Computed values

Within GAM, HgZnSn₂Sb₄ (space group I4̄) is found to have a C44 of 22.89 GPa, a VRH Poisson's ratio of 0.256, a longitudinal sound velocity v_l (polycrystalline) of 3.115 km s⁻¹, a S-wave velocity of the polycrystalline material of 1.784 km s⁻¹ and a Debye characteristic temperature from elastic data of 177.7 K.

Within PET-OMat-S (machine-learned potential), Ga₅AlPBi₅ (space group P3m1) is found to have a C44 of 17.93 GPa, a VRH Poisson's ratio of 0.265, a longitudinal sound velocity v_l (polycrystalline) of 3.186 km s⁻¹, a S-wave velocity of the polycrystalline material of 1.802 km s⁻¹ and a Debye characteristic temperature from elastic data of 188.9 K.

Cd3Hg2SeTe4 (space group I-4m2) was studied in PBEsol, where its C44 equals 19.11 GPa, its VRH Poisson's ratio equals 0.356, its longitudinal sound velocity v_l (polycrystalline) equals 3.034 km s⁻¹, its S-wave velocity of the polycrystalline material equals 1.436 km s⁻¹ and its Debye characteristic temperature from elastic data equals 149.8 K.

Pb₄ZnTeSe₄ (space group I4/m) was studied in PET-OMAD-S (machine-learned potential), where its C44 equals 9.28 GPa, its VRH Poisson's ratio equals 0.378, its longitudinal sound velocity v_l (polycrystalline) equals 2.718 km s⁻¹, its S-wave velocity of the polycrystalline material equals 1.203 km s⁻¹ and its Debye characteristic temperature from elastic data equals 134.4 K.

BeZn₅S₄Se₂ (space group P3m1) was studied in MACE-MPA-0+D3(BJ) (machine-learned potential), where its C44 equals 27.50 GPa, its VRH Poisson's ratio equals 0.319, its longitudinal sound velocity v_l (polycrystalline) equals 5.261 km s⁻¹, its S-wave velocity of the polycrystalline material equals 2.713 km s⁻¹ and its Debye characteristic temperature from elastic data equals 335.4 K.

HfNi6Sb (space group P4/mmm) was studied in PET-OMat-S (machine-learned potential), where its C44 equals 91.78 GPa, its VRH Poisson's ratio equals 0.303, its longitudinal sound velocity v_l (polycrystalline) equals 5.125 km s⁻¹, its S-wave velocity of the polycrystalline material equals 2.723 km s⁻¹ and its Debye characteristic temperature from elastic data equals 386.6 K.

NaAlSiSe₄ (space group I4̄) was studied in PET-OMat-S (machine-learned potential), where its C44 equals 14.86 GPa, its VRH Poisson's ratio equals 0.290, its longitudinal sound velocity v_l (polycrystalline) equals 3.226 km s⁻¹, its S-wave velocity of the polycrystalline material equals 1.754 km s⁻¹ and its Debye characteristic temperature from elastic data equals 193.3 K.

Within PET-OMAD-S (machine-learned potential), Li₂CdSnS₄ (space group I4̄2m) is found to have a C44 of 19.30 GPa, a VRH Poisson's ratio of 0.324, a longitudinal sound velocity v_l (polycrystalline) of 4.173 km s⁻¹, a S-wave velocity of the polycrystalline material of 2.131 km s⁻¹ and a Debye characteristic temperature from elastic data of 252.9 K.

Within optB88-vdW, ordered Ba₀.₅Ca₀.₅As (space group P6̄m2) is found to have a C44 of 26.73 GPa, a VRH Poisson's ratio of 0.258, a longitudinal sound velocity v_l (polycrystalline) of 4.132 km s⁻¹, a S-wave velocity of the polycrystalline material of 2.359 km s⁻¹ and a Debye characteristic temperature from elastic data of 246.7 K.

ordered CdSe₀.₈Te₀.₂ (space group R3m) was studied in PET-OMAD-S (machine-learned potential), where its C44 equals 12.09 GPa, its VRH Poisson's ratio equals 0.367, its longitudinal sound velocity v_l (polycrystalline) equals 3.441 km s⁻¹, its S-wave velocity of the polycrystalline material equals 1.575 km s⁻¹ and its Debye characteristic temperature from elastic data equals 171.4 K.

Within PET-OMat-S (machine-learned potential), KLi₂BP₂ (space group I4/mmm) is found to have a C44 of 4.83 GPa and a VRH Poisson's ratio of 0.340.

Within MACE-MPA-0 (machine-learned potential), Hf₂CAl (space group R3m) is found to have a C44 of 89.88 GPa, a VRH Poisson's ratio of 0.255, a longitudinal sound velocity v_l (polycrystalline) of 5.242 km s⁻¹, a S-wave velocity of the polycrystalline material of 3.006 km s⁻¹ and a Debye characteristic temperature from elastic data of 389.8 K.